We ran RPBE//rev-vdW-DF2 on MoBr on Br-precovered Mo(110) (6.2 Br/nm²) (1.12 nm² cell) (remark: the same calculation in rev-vdW-DF2 missed its lab check on clean surfaces; an adsorbed state may be short-lived) and found that its formation energy (against Mo(s), HBr(g) and H2(g)) is 0.27 eV and its change in adsorption energy from the clean surface (positive if weaker) is 0.91 eV.
We ran RPBE//rev-vdW-DF2 on NH on Ir(100) (remark: the same calculation in rev-vdW-DF2 missed its lab check) and found that its formation energy (against NH3(g) and H2(g)) is 0.27 eV.
We ran rev-vdW-DF2 on HCO adsorbed on Ru(10-15) precovered with 1.2 chd per nm² (1.69 nm² cell, chd: 1,3-cyclohexadiene) (remark: this method missed its lab check on clean surfaces) and found that its formation energy (against CH4(g), H2O(g) and H2(g)) is 0.88 eV.
We ran DFT-HSE06 on a vacancy on the Si sublattice near the nitrided SiO2/4H-SiC interface on the polar faces (6.4 Å into the 4H-SiC from interface 2, the C face, (000-1), of 4H-SiC against nitrided SiO2, at a site bonded to 4 C, Fermi level at the VBM of 4H-SiC, against Si) (remark: one site in one model; the defect moves or rebonds away from this site; not checked against measurements) and found that its formation energy (charge +2) is 4.09 eV, its formation energy (charge +1) is 5.43 eV and its formation energy (charge 0) is 7.47 eV.